cubic Au1 Ca2 O6 Sc1 [Fm3̄m, No. 225] by r2SCAN (remark: doubtful) → average electron effective mass 0.51 m₀
orthorhombic Al1 Nb1 O4 [Pnc2, No. 30] by r2SCAN → average volume per atom 10 Å³ per atom
monoclinic Ag2 In1 Ta1 [P2/m, No. 10] by vdW-DF → E_f 0.3 eV/atom
orthorhombic Al2 Ga3 P5 [Imm2, No. 44] by GW (G0W0 from r2SCAN) → theoretical VBM–CBM gap 2.3 eV
tetragonal Co1 Ni2 Pt1 Si2 [P4mm, No. 99] by PBEsol → E_f -0.6 eV/atom
tetragonal As1 La2 Te1 [P4/mmm, No. 123] by r2SCAN → ρλ perpendicular to the c-axis 21.41 10⁻¹⁶ Ω m², ρλ figure of merit for c-axis transport 22.79 10⁻¹⁶ Ω m²
trigonal Hg4 Se1 Te3 [P3m1, No. 156] by WC → average volume per atom 34 Å³ per atom
trigonal Ag1 S2 Y1 [P3m1, No. 156] by PBEsol → c13 52.30 GPa, c33 106.9 GPa, c44 9.39 GPa, Poisson's ratio (Hill) 0.379, polycrystalline longitudinal elastic wave velocity vl 4.500 km/s, shear sound speed (polycrystalline) 1.986 km/s
orthorhombic Cs2 Pt1 S2 [Immm, No. 71] by OFR2 → average volume per atom 28 Å³ per atom
trigonal Ir1 Rb1 S2 [P3̄m1, No. 164] by LDA → average volume per atom 20 Å³ per atom
tetragonal Ba1 O6 Sb2 [P4/mmm, No. 123], (001) in-plane biaxial strain of +2%, no out-of-plane cell relaxation by r2SCAN → nearest-neighbor distance averaged over all atoms 2.080 Å, minimum first-shell distance around Sb 1.902 Å, longest Sb–neighbour distance in the first coordination sphere 2.136 Å
trigonal Al9 Nb1 Ti2 [P3̄m1, No. 164] by BEEF-vdW → polycrystalline longitudinal elastic wave velocity vl 7.424 km/s, shear sound speed (polycrystalline) 4.322 km/s, Debye temperature derived from elastic moduli 569.4 K
rhombohedral Ga1 In1 S2 [R3m, No. 160], ε_[0001] = +0.5%, uniaxial by HSE12 → theoretical lowest direct bandgap 2.351 eV
tetragonal Bi3 Ga1 Hf2 [P4̄m2, No. 115], biaxial ε∥ = -1.5%, (001) plane by r2SCAN → lowest ω_opt(Γ) (< 0 if imaginary) 60.60 cm⁻¹
tetragonal Al1 Cu1 Se2 [P4₂/m, No. 84] by PET-OMAD-S (machine-learned potential) → E_f -0.5 eV/atom
monoclinic Hf2 Pt1 S3 Se1 Te2 [Cm, No. 8] by HSE06+D3(BJ) → theoretical VBM–CBM gap 0.5 eV